Compound	Symmetry	Functional	Remark	Result
orthorhombic RuPt	Pmma	r2SCAN+rVV10	-	cell volume per atom 14.3 Å3/atom
cubic NaSrP	F-43m	DFT-PBEsol	doubtful	directionally averaged hole effective mass (harmonic mean) 1.212 mₑ